First-principles data

When a layer of atomic H on the Si-terminated tetragonal WSi2(112) surface (9.7 H atoms/nm²) is calculated with RPBE on rescaled rev-vdW-DF2 geometries (remark: the same calculation in rev-vdW-DF2 missed its lab check on pure metals), the mean adsorption energy per H atom (H taken from gaseous ½ H2, negative if exothermic) is -0.35 eV.